Simulation summary

Ag3SnSe2S2 [C2], (100) surface, ending in half a plane of Ag over Se
functional: r2SCAN+rVV10
out-of-plane displacement of outer silver atoms (positive away from the slab centre): -1.36 Å

monoclinic Ca5Pt2 [C2/c], (110) facet, Ca termination above Pt
functional: r²SCAN
out-of-plane displacement of outer calcium atoms (positive away from the slab centre): -0.29 Å

MgCd [Pmma], (001) surface, ending in Mg over Cd
functional: r²SCAN
out-of-plane displacement of outer magnesium atoms (positive away from the slab centre): -0.20 Å

α-copper(II) orthovanadate [P-1], (011) facet, Cu termination above O
functional: r²SCAN
out-of-plane displacement of outer copper atoms (positive away from the slab centre): -0.94 Å

CaAg2 [Imma], (101) surface, ending in 2 Ag over Ca
functional: r²SCAN
out-of-plane displacement of outer silver atoms (positive away from the slab centre): -0.02 Å

tetragonal PuSbTe [P4/nmm], (100) facet, PuSbTe termination above PuSbTe
functional: r2SCAN+rVV10
out-of-plane displacement of outer plutonium atoms (positive away from the slab centre): -0.33 Å
out-of-plane displacement of outer antimony atoms (positive away from the slab centre): -0.03 Å
out-of-plane displacement of outer tellurium atoms (positive away from the slab centre): 0.20 Å

cubic titanium(IV) carbide, (110) facet, half a layer of TiC termination above TiC
functional: r²SCAN
out-of-plane displacement of outer titanium atoms (positive away from the slab centre): -0.19 Å
out-of-plane displacement of outer carbon atoms (positive away from the slab centre): -0.13 Å

hexagonal Ge3Sc5 [P6_3/mcm], (10-11) facet, half a layer of Sc termination above Ge, Sc, ScGe, Sc, Ge, 2 Sc and Ge
functional: r²SCAN
out-of-plane displacement of outer scandium atoms (positive away from the slab centre): -0.30 Å

triclinic Ga3N5Sr3 [P-1], (100) facet, N termination above 2 Sr
functional: r²SCAN
out-of-plane displacement of outer nitrogen atoms (positive away from the slab centre): -0.04 Å

B2 MoW, (111) facet, half a layer of Mo termination above W
functional: r²SCAN
out-of-plane displacement of outer molybdenum atoms (positive away from the slab centre): -0.27 Å

tetragonal Ca5Si3 [I4/mcm], (101) facet, half a layer of Ca termination above Ca and Si
functional: r²SCAN
out-of-plane displacement of outer calcium atoms (positive away from the slab centre): -0.13 Å

orthorhombic CaNi5Si2 [Immm], (011) facet, half a layer of Ca termination above Ni
functional: r²SCAN
out-of-plane displacement of outer calcium atoms (positive away from the slab centre): -0.20 Å

monoclinic As2BaIn2 [P2/m], (10-1) facet, In termination above In and In
functional: r2SCAN+rVV10
out-of-plane displacement of outer indium atoms (positive away from the slab centre): 0.17 Å

LaPd2In [P63/mmc], (0001) surface, ending in half a plane of La over Pd
functional: r²SCAN
out-of-plane displacement of outer lanthanum atoms (positive away from the slab centre): -0.33 Å

zinc monoxide, (21-30) facet, ZnO termination above ZnO
functional: r²SCAN
out-of-plane displacement of outer zinc atoms (positive away from the slab centre): -0.27 Å
out-of-plane displacement of outer oxygen atoms (positive away from the slab centre): 0.01 Å

tetragonal O7Sr3Zr2 [I4/mmm], (001) facet, O termination above Sr
functional: r²SCAN
out-of-plane displacement of outer oxygen atoms (positive away from the slab centre): -0.03 Å

monoclinic Ca2CrO7V [Cm], (010) facet, Ca termination above 2 O
functional: r2SCAN+U
out-of-plane displacement of outer calcium atoms (positive away from the slab centre): -0.29 Å

CaF2 [Pnma], (011) surface, ending in F over F and Ca
functional: r²SCAN
out-of-plane displacement of outer fluorine atoms (positive away from the slab centre): -0.22 Å

MgIn8 [I4/mmm], (100) surface, ending in 3 In over MgIn2
functional: r²SCAN
out-of-plane displacement of outer indium atoms (positive away from the slab centre): -0.07 Å

triclinic B9Cs4S9 [P-1], (1-10) facet, S termination above Cs
functional: r²SCAN
out-of-plane displacement of outer sulfur atoms (positive away from the slab centre): -0.08 Å

tetragonal Au2Dy2In [P4/mbm], (100) facet, half a layer of In termination above Au
functional: r²SCAN
out-of-plane displacement of outer indium atoms (positive away from the slab centre): -0.25 Å

arsenopyrite-type AsRuS, (100) facet, S termination above Ru
functional: r²SCAN
out-of-plane displacement of outer sulfur atoms (positive away from the slab centre): -0.15 Å

orthorhombic BMn3 [Cmcm], (010) facet, Mn termination above 2 Mn
functional: r²SCAN
out-of-plane displacement of outer manganese atoms (positive away from the slab centre): 0.00 Å

orthorhombic B2BaGa2O7 [Cmcm], (111) facet, half a layer of O termination above GaB, O, O, half a layer of O and BO
functional: r²SCAN
out-of-plane displacement of outer oxygen atoms (positive away from the slab centre): 0.22 Å